Simulation summary

formula  system  method  remark  oxygen-17 quadrupolar coupling C_Q [MHz]
InGaZnO₄ (amorphous, quench rate = 3 K/ps)  O atom (bonded to 2 Ga and 1 Zn; 3.25 Å from the defect) at an O vacancy holding one H (charge -1; as H on metal; the missing O was bonded to 1 In, 1 Ga and 2 Zn; nearest metals Ga at 1.2 Å, Ga at 1.7 Å, Ga at 2.8 Å, Zn at 3.0 Å and In at 3.3 Å)  HSE06 on r2SCAN geometries  such values missed their lab check; a learned potential made the glass; it may ionize in a larger cell; metals trap two of the electrons, and in HSE06 such forms are almost never as stable as charge +1  5.21